Calculated properties

Within vdW-DF-cx, a neutral Al interstitial in La2Rh4AlGe3 (P-4m2) (30-atom cell, from the pure elements) (remark: doubtful: it includes the strain energy of another functional's geometry) is found to have an energy of formation of 1.68 eV.